[r2SCAN] amorphous 2:1:3 indium-gallium-zinc oxide, Ga atom (bonded to 4 O; 3.67 Å from the defect) at an O vacancy holding one H (charge +1; as H on metal; the missing O was bonded to 1 In, 1 Ga and 1 Zn; nearest metals Zn at 1.9 Å, In at 2.2 Å, In at 3.0 Å, Zn at 3.1 Å and Zn at 3.1 Å) (remark: such values missed their lab check; a learned potential made the glass; includes a lasting rearrangement of the glass; the sign means little, as η is near 1): ⁷¹Ga C_Q = 22.2 MHz, electric field gradient asymmetry parameter = 0.98
[r2SCAN] amorphous Ga-Zn oxide (Ga:Zn = 1:2), Ga atom (bonded to 4 O at 1.84 to 1.91 Å), defect-free, quenched sample 6 (remark: such values missed their lab check; a learned potential made the glass): ⁷¹Ga C_Q = 14.6 MHz, electric field gradient asymmetry parameter = 0.48
[HSE06 on r²SCAN geometries] amorphous Ga-Zn-O with Ga:Zn = 5:1, Ga atom (bonded to 4 O; 3.82 Å from the defect) at interstitial H (charge -1; as a hydroxyl; nearest metals Ga at 2.3 Å, Ga at 2.5 Å, Ga at 2.6 Å, Zn at 2.7 Å and Ga at 2.9 Å) (remark: such values missed their lab check; a learned potential made the glass; metals trap two of the electrons): ⁷¹Ga C_Q = -11.8 MHz
[LAK on r²SCAN geometries] amorphous Ga-Zn oxide (Ga:Zn = 2:1), Ga atom (bonded to 4 O; 3.96 Å from the defect) at an O vacancy with one H 3.4 Å away (charge +1; as H on metal; the missing O was bonded to 2 Ga and 1 Zn; the metals nearest to the vacant site are Ga at 1.7 Å, Ga at 2.0 Å, Zn at 2.1 Å, Ga at 3.3 Å and Zn at 3.4 Å) (remark: such values missed their lab check; a learned potential made the glass): ⁷¹Ga C_Q = 17.0 MHz
[HSE06 on r²SCAN geometries] amorphous In-Ga-O with In:Ga = 1:2, Ga atom (bonded to 4 O; 3.59 Å from the defect) at an O vacancy (charge 0; the missing O was bonded to 2 In and 1 Ga; nearest metals In at 1.8 Å, Ga at 1.8 Å, In at 2.5 Å, Ga at 3.6 Å and Ga at 3.6 Å) (remark: such values missed their lab check; a learned potential made the glass): ⁷¹Ga C_Q = 20.5 MHz
[r2SCAN] amorphous 1:4:1 indium-gallium-zinc oxide, Ga atom (bonded to 4 O; 3.99 Å from the defect) at an O vacancy holding one H (charge +1; as H on metal; the missing O was bonded to 1 In and 2 Ga; nearest metals Ga at 1.8 Å, Ga at 1.9 Å, In at 2.4 Å, Ga at 3.2 Å and Ga at 3.5 Å) (remark: such values missed their lab check; a learned potential made the glass): ⁷¹Ga C_Q = 14.9 MHz, electric field gradient asymmetry parameter = 0.84
[LAK on r²SCAN geometries] amorphous-phase Ga2O3, Ga atom (bonded to 5 O; 2.89 Å from the defect) at interstitial H (charge +1; as a hydroxyl; nearest metals Ga at 2.5 Å, Ga at 2.5 Å, Ga at 2.8 Å, Ga at 2.9 Å and Ga at 3.2 Å) (remark: such values missed their lab check; a learned potential made the glass; includes a lasting rearrangement of the glass): ⁷¹Ga C_Q = 17.1 MHz
[r2SCAN] amorphous Ga-Zn-O with Ga:Zn = 1:1, Ga atom (bonded to 4 O and 1 H; to 5 O without the defect; 2.06 Å from the defect) at an O vacancy holding one H (charge +1; as H on metal; the missing O was bonded to 1 Ga and 3 Zn; nearest metals Zn at 1.7 Å, Zn at 2.0 Å, Ga at 2.1 Å, Zn at 2.9 Å and Ga at 3.4 Å) (remark: such values missed their lab check; a learned potential made the glass): ⁷¹Ga C_Q = 28.3 MHz, electric field gradient asymmetry parameter = 0.04
[r2SCAN] amorphous 2:3:1 indium-gallium-zinc oxide, Ga atom (bonded to 4 O; 3.85 Å from the defect) at an O vacancy with one H 2.5 Å away (charge -1; as H on metal; the missing O was bonded to 2 Ga and 1 Zn; the metals nearest to the vacant site are Ga at 1.4 Å, Zn at 1.6 Å, Ga at 2.9 Å, Ga at 3.4 Å and Zn at 3.4 Å) (remark: such values missed their lab check; a learned potential made the glass; metals trap two of the electrons, and in HSE06 such forms are almost never as stable as charge +1): ⁷¹Ga C_Q = 18.6 MHz, electric field gradient asymmetry parameter = 0.78
[HSE06 on r²SCAN geometries] amorphous 5:1:6 indium-gallium-zinc oxide, Ga atom (bonded to 4 O; 3.61 Å from the defect) at an O vacancy (charge 0; the missing O was bonded to 3 In; nearest metals In at 1.5 Å, In at 2.2 Å, In at 2.6 Å, In at 3.5 Å and Zn at 3.5 Å) (remark: such values missed their lab check; a learned potential made the glass; includes a lasting rearrangement of the glass): ⁷¹Ga C_Q = 27.0 MHz
[HSE06 on r²SCAN geometries] amorphous In-Ga-O with In:Ga = 1:5, Ga atom (bonded to 4 O at 1.81 to 1.91 Å), quenched structure 4, no defects (remark: such values missed their lab check; a learned potential made the glass): ⁷¹Ga C_Q = -22.9 MHz
[r2SCAN] amorphous 1:3:2 indium-gallium-zinc oxide, Ga atom (bonded to 4 O at 1.81 to 1.87 Å) (the higher in coupling of 2 such), quenched structure 8, no defects (remark: such values missed their lab check; a learned potential made the glass): ⁷¹Ga C_Q = 14.9 MHz, electric field gradient asymmetry parameter = 0.67
[LAK on r²SCAN geometries] low-density amorphous InGaZnO4 (5.53 g/cm³), Ga atom (bonded to 5 O; 3.94 Å from the defect) at an O vacancy with one H 2.2 Å away (charge -1; as H on metal; the missing O was bonded to 2 In and 1 Ga; the metals nearest to the vacant site are In at 1.4 Å, In at 1.9 Å, Ga at 2.9 Å, Zn at 3.0 Å and Ga at 3.1 Å) (remark: such values missed their lab check; a learned potential made the glass; it may ionize in a larger cell; metals trap two of the electrons, and in HSE06 such forms are almost never as stable as charge +1; the sign means little, as η is near 1): ⁷¹Ga C_Q = -21.1 MHz
[HSE06 on r²SCAN geometries] amorphous 3:2:1 indium-gallium-zinc oxide, Ga atom (bonded to 4 O; 3.93 Å from the defect) at interstitial H (charge -1; as a hydroxyl; nearest metals Ga at 2.3 Å, Zn at 2.6 Å, In at 2.7 Å, Ga at 2.7 Å and Ga at 3.0 Å) (remark: such values missed their lab check; a learned potential made the glass; it may ionize in a larger cell; metals trap two of the electrons, and in HSE06 such forms are almost never as stable as charge +1): ⁷¹Ga C_Q = -17.5 MHz
[HSE06 on r²SCAN geometries] amorphous In-Ga oxide (In:Ga = 2:1), Ga atom (bonded to 4 O; 3.66 Å from the defect) at an O vacancy (charge +2; the missing O was bonded to 1 In and 2 Ga; nearest metals Ga at 2.1 Å, Ga at 2.2 Å, In at 2.3 Å, Ga at 3.2 Å and In at 3.5 Å) (remark: such values missed their lab check; a learned potential made the glass): ⁷¹Ga C_Q = -22.8 MHz